DFT results

TiN(111) with a mixed O/OH termination (O:OH = 2:1) filling all sites of the next N layer, F atom (bonded to Hf) of intact adsorbed HfF4, at a coverage of 1.08/nm² | r²SCAN+rVV10 (remark: an idealized termination) | d(F–Hf) 1.90 angstrom | vertical offset Δz from the highest non-H atom of the pre-adsorption surface 4.2 angstrom
hydroxylated monoclinic HfO2(-111), with 2.3 terminal OH and 2.3 bridging OH per nm², F atom (bonded to Hf of the surface) of intact adsorbed ClF3, coverage 0.76 per nm² | r²SCAN+rVV10 (remark: partly dissociated, with a bond stretched by over 18%; at best metastable, as a reacted form is lower) | r(F_ads–Hf_surf) 2.09 angstrom | vertical offset Δz from the highest non-H atom of the pre-adsorption surface 0.4 angstrom
dried amorphous SiO2 substrate with exposed, strained silicon sites and 1.4 × 10¹⁴ free OH groups per cm², F atom (bonded to Hf; one of 3 alike) of intact adsorbed HfF4, at a coverage of 0.69/nm² | r²SCAN+rVV10 (remark: one small patch, and a learned potential made the glass; the surface is metastable, as it has a lower form; partly dissociated, with a bond stretched by over 18%; at best metastable, as a reacted form is lower) | d(F–Hf) 1.90 angstrom | vertical offset Δz from the highest non-H atom of the pre-adsorption surface -0.7 angstrom
clean (0001) surface of ruthenium, F atom (bonded to Hf) of intact adsorbed HfF4, at a coverage of 0.99/nm² | r²SCAN+rVV10 | d(F–Hf) 1.90 angstrom | vertical offset Δz from the highest non-H atom of the pre-adsorption surface 3.9 angstrom